{"compound": "tetragonal Mg-Sc compound Mg12Sc", "space_group": "I4/mmm", "system": "zinc-for-magnesium substitution (Zn_Mg) (10-fold site), 2.08% Zn-doped", "method": "r²SCAN", "density of states within about 0.4 eV of the Fermi level [states/eV per atom]": 0.437}
{"compound": "orthorhombic V-Ni compound VNi7", "space_group": "Amm2", "method": "r2SCAN+rVV10", "density of states within about 0.4 eV of the Fermi level [states/eV per atom]": 1.523}
{"compound": "hexagonal TaW3S2Se6", "space_group": "P-6m2", "system": "neutral selenium on the sulfur site (Se_S), simulation box of 48 atoms", "method": "rVV10", "density of states within about 0.4 eV of the Fermi level [states/eV per atom]": 0.192}
{"compound": "cubic Ta-Pt-Cu-Zn compound TaPtCuZn", "space_group": "F-43m", "system": "manganese-for-platinum substitution (Mn_Pt), 1 in every 8 substituted", "method": "r2SCAN+rVV10", "density of states within about 0.4 eV of the Fermi level [states/eV per atom]": 0.475}